{"compound": "SnS2", "space_group": "I-42d", "experiment": "SnS2 (berndtite, P-3m1): formation enthalpy = -40 kcal/mol", "method": "PBEsol", "energy of formation [eV/atom]": -0.32}
{"compound": "BiPb6Na2SbO12", "space_group": "R-3", "method": "WC", "remark": "doubtful: it includes the strain energy of another functional's geometry", "energy of formation [eV/atom]": -1.18}
{"compound": "InScYN3", "space_group": "P3m1", "method": "r²SCAN", "energy of formation [eV/atom]": -1.36}
{"compound": "Ba3Mn2MoO9", "space_group": "P63/mmc", "method": "PBE+U", "energy of formation [eV/atom]": -2.57}
{"compound": "Ag2TaAsO6", "space_group": "R-3", "method": "PBEsol", "remark": "doubtful: it includes the strain energy of another functional's geometry", "energy of formation [eV/atom]": -1.40}
{"compound": "Zn3Hg5S4Se4", "space_group": "Cm", "method": "revTPSS", "remark": "doubtful: it includes the strain energy of another functional's geometry", "energy of formation [eV/atom]": -0.29}
{"compound": "AlGaInSb3", "space_group": "P3m1", "method": "PBE", "energy of formation [eV/atom]": -0.13}
{"compound": "Nb2TaSbO10", "space_group": "Pm", "method": "optB86b-vdW", "remark": "doubtful: it includes the strain energy of another functional's geometry", "energy of formation [eV/atom]": -2.52}
{"compound": "copper indium oxide", "space_group": "P4mm", "method": "PBE", "energy of formation [eV/atom]": -0.68}
{"compound": "ScCl3", "space_group": "P63/m", "experiment": "ScCl3 (R-3): formation enthalpy = -922 kJ/mol (298 K)", "method": "PBEsol", "energy of formation [eV/atom]": -2.11}
{"compound": "Sn5Ge7", "space_group": "Cm", "method": "PBE", "remark": "doubtful: it includes the strain energy of another functional's geometry", "energy of formation [eV/atom]": 0.10}
{"compound": "Ni4YCsAs4", "space_group": "C2/m", "method": "PBEsol", "energy of formation [eV/atom]": -0.53}